crystal; symmetry; functional; remark; energy of mixing from VPd2 and TiPd2 in the Immm structure [meV/atom]
TiV3Pd8; C2/m; HISS; doubtful: it includes the strain energy of another functional's geometry; 2.093